Simulation summary

With r2SCAN+rVV10, we obtain for the band of the O-H stretch of weakly hydrogen-bonded OH bonded to Si (the lower in wavenumber of 2 such; 4 modes per cell) at the reacting site before the step O-H* + HfCp2Cl2 → O-Hf(C5H5)2Cl* + HCl on α-cristobalite SiO2(101) surface with 4.9 single silanol groups per nm² (1.6 nm² supercell) a bond length averaged over the stretching bonds of 0.968 Å, a longitudinal Cartesian force constant between the bonded atoms of 47.1 eV/Å² and a HB length (H...O) of 2.30 Å. Calculations on the band of the N-H stretch of hydrogen-bonded NH bonded to two Si (the higher in wavenumber of 2 such; one mode per cell) at the reacting site after the step N-H* + SiCl4 → N-SiCl3* + HCl on β-Si3N4(0001) with 6.0 NH2 and 6.0 NH per nm² (1.5 nm² cell) with r2SCAN+rVV10 (remark: the product may have lower forms) yield a bond length averaged over the stretching bonds of 1.026 Å, a longitudinal Cartesian force constant between the bonded atoms of 36.0 eV/Å² and a HB length (H...N) of 2.11 Å.